With DFT (r2SCAN), we obtain for monoclinic Ag3PbZn4In(AsO4)6 (space group C2) a shear modulus of 36 GPa and a Young's modulus of 96 GPa.

With DFT (r2SCAN), we obtain for Nb2SiTe4 (space group P21/c) an energy of formation of -0.56 eV per atom.

Calculations on rhombohedral Ti2OsIr2Ge2 (space group R3m) with DFT (r2SCAN) yield an electronic permittivity by r2SCAN of 23.24.

With DFT (r2SCAN), we obtain for interstitial He in Y4Pt2N (space group Fd-3m) a change of the cell's net moment with one He atom added of 0.00 μB.